DFT results

HfWTi2O8 (Pm), Sc substituting for Ti (site 1 of 2), 1 in 8 | DFT (LDA) (remark: doubtful: it includes the strain energy of another functional's geometry) | energy of substitution: -1.04 eV
cubic Ti4CN3 (Pm-3m), sulfur-for-carbon substitution (S_C), 1 in 4 | SevenNet-0 (machine-learned potential) | energy of substitution: 0.64 eV
Cu, manganese on a lattice site (Mn_Cu), 1 in 27 | optB88-vdW (remark: doubtful: it includes the strain energy of another functional's geometry) | energy of substitution: 0.50 eV
trigonal TiMoS2Te2 (P3m1), phosphorus-for-sulfur substitution (P_S) (next to 3 Mo), 1 in 8 | r2SCAN+D3(BJ) | energy of substitution: 1.37 eV
Mg2CdZnTe4 (P3m1), Al substituting for Cd, 1 in 4 | MACE-MPA-0 (machine-learned potential) | energy of substitution: 0.40 eV
monoclinic ordered Sb2Se1.5Te1.5 (Pm), arsenic-for-tellurium substitution (As_Te) (site 1 of 3), 1 in 12 | PBE+D3(BJ) (remark: doubtful) | energy of substitution: 0.60 eV
triclinic ordered Sb2Se0.5S0.5Te2 (P1), bismuth-for-tellurium substitution (Bi_Te) (site 1 of 4), 1 in 12 | DFT-r2SCAN | energy of substitution: 0.42 eV
trigonal ordered SnS1.75Se0.25 (P3m1), chlorine-for-sulfur substitution (Cl_S) (site 7 of 7), 1 in 21 | PBE+D3(BJ) | energy of substitution: -0.14 eV
rhombohedral SiC4 (R3m), boron-for-carbon substitution (B_C) (site 8 of 8), 1 in 32 | MACE-MPA-0 (machine-learned potential) | energy of substitution: 0.95 eV
tetragonal Pb3ZrTi2O9 (P4mm), gallium-for-lead substitution (Ga_Pb) (site 2 of 3), 1 in 6 | DFT (LDA) (remark: doubtful: it includes the strain energy of another functional's geometry) | energy of substitution: 1.07 eV
Al4P3As (R3m), C substituting for As, 1 in 4 | DFT-PBE | energy of substitution: 2.02 eV
AlGaAs2 (I-4m2), Se substituting for As (next to 2 Al and 2 Ga), 1 in 16 | DFT-PBEsol (remark: doubtful) | energy of substitution: 0.24 eV